DFT results

1. lanthanum orthoantimonate (LaSbO4) (space group Cmmm): vdW-DF-cx mean electron mass 0.34 m_e
2. Ba2PI (space group P-3m1): DFT (r2SCAN) mean electron mass 0.64 m_e